Computed values

SrCaY₂Au₄Zn₄ in C2/m (-2.4% (001) biaxial strain) was studied in r2SCAN meta-GGA, where its longest Zn–X distance (X = first-shell neighbor) equals 2.636 Å and its lattice strain perpendicular to the (001) planes equals 2.591 %. MgZn₂In₂Se₆ in P1 (-2% (100) biaxial strain) was studied in HSE06 hybrid DFT, where its longest Zn–X distance (X = first-shell neighbor) equals 2.553 Å and its lattice strain perpendicular to the (100) planes equals 1.669 %. SrZn₂F₆ in C2/m (+1.2% (001) biaxial strain) was studied in r2SCAN meta-GGA, where its longest Zn–X distance (X = first-shell neighbor) equals 2.119 Å and its lattice strain perpendicular to the (001) planes equals -1.248 %. MgZn₄SeTe₄ in Imm2 was studied in r2SCAN meta-GGA, where its longest Zn–X distance (X = first-shell neighbor) equals 2.646 Å. Within r2SCAN meta-GGA, alpha-Zn2V2O7 in C2/c (-1.5% uniaxial strain along [001]) is found to have a longest Zn–X distance (X = first-shell neighbor) of 2.079 Å and an average strain perpendicular to the loading direction of 0.471 %. beta-NaFeO2-type ZnGeN₂ (uniaxial strain ∥ [100]: +2%) was studied in r2SCAN meta-GGA, where its longest Zn–X distance (X = first-shell neighbor) equals 2.057 Å and its average strain perpendicular to the loading direction equals -0.485 %. Zn₃Cd₂In₂S₈ in F222 (-2.4% (001) biaxial strain) was studied in HSE06 hybrid DFT, where its longest Zn–X distance (X = first-shell neighbor) equals 2.426 Å and its lattice strain perpendicular to the (001) planes equals 2.729 %. HfCoZn in Cmcm (uniaxial strain ∥ [100]: +0.75%) was studied in r2SCAN meta-GGA, where its longest Zn–X distance (X = first-shell neighbor) equals 2.516 Å and its average strain perpendicular to the loading direction equals -0.264 %. Within HSE06 hybrid DFT, ordered Zn₀.₅Hg₀.₅S in Pmn2₁ is found to have a longest Zn–X distance (X = first-shell neighbor) of 2.441 Å. Zn₂HfO₄ in C2/m (+0.5% (010) biaxial strain) was studied in HSE06 hybrid DFT, where its longest Zn–X distance (X = first-shell neighbor) equals 2.058 Å and its lattice strain perpendicular to the (010) planes equals -0.347 %. CaCdZn₂S₄ in Amm2 was studied in r2SCAN meta-GGA, where its longest Zn–X distance (X = first-shell neighbor) equals 2.408 Å. Y₆Zn₃AlGa₂ in Immm was studied in r2SCAN meta-GGA, where its longest Zn–X distance (X = first-shell neighbor) equals 3.626 Å. HfScAu8Zn2 in P-1 (at 4.5 GPa) was studied in r2SCAN meta-GGA, where its longest Zn–X distance (X = first-shell neighbor) equals 3.289 Å and its volume change equals -2.986 %. BeZn₄Se₃Te₂ in Imm2 (uniaxial strain ∥ [010]: -1%) was studied in r2SCAN meta-GGA, where its longest Zn–X distance (X = first-shell neighbor) equals 2.604 Å and its average strain perpendicular to the loading direction equals 0.272 %. Cu₂ZnSiS₄ in Pc (uniaxial strain ∥ [100]: -2%) was studied in r2SCAN meta-GGA, where its longest Zn–X distance (X = first-shell neighbor) equals 2.338 Å and its average strain perpendicular to the loading direction equals 0.516 %. Within r2SCAN meta-GGA, CdMgZnSSe2 in Cc (-0.75% uniaxial strain along [010]) is found to have a longest Zn–X distance (X = first-shell neighbor) of 2.472 Å and an average strain perpendicular to the loading direction of 0.249 %. MgHfZnGa in Pmmm was studied in r2SCAN meta-GGA, where its longest Zn–X distance (X = first-shell neighbor) equals 2.985 Å. Within r2SCAN meta-GGA, Y2RuNiZn in Imm2 (+1% biaxial strain in the (001) plane) is found to have a longest Zn–X distance (X = first-shell neighbor) of 2.635 Å and a lattice strain perpendicular to the (001) planes of -0.966 %.